DFT results

According to PBEsol+D3, tetragonal Ba$_5$As$_2$OTe (P4/mmm) has a calculated minimum direct energy gap of 0.480 eV.
According to SevenNet-0 (machine-learned potential), CaAg2S2 (I41/amd) has a modulus of rigidity (Hill average) of 16.30 GPa, a VRH Young's modulus of 43.67 GPa, an elastic modulus C$_{11}$ of 59.73 GPa, an elastic modulus C$_{12}$ of 24.66 GPa, an elastic modulus C$_{13}$ of 39.36 GPa and an elastic modulus C$_{33}$ of 111.1 GPa.
According to PET-OMAD-S+D3(BJ) (machine-learned potential), tetragonal zircon BiVO4 (I41/amd) (+1.5% uniaxial strain along [001]) has an energy difference ΔE with respect to the unstrained lattice of 2.105 meV atom⁻¹ and a longitudinal stress in uniaxial tension (+) or compression (−) of 3.137 GPa.
According to rev-vdW-DF2, MnN2Se2 (P-3m1) (-3% biaxial strain in the (0001) plane) has a volume per atom of 19.6 Å3/atom.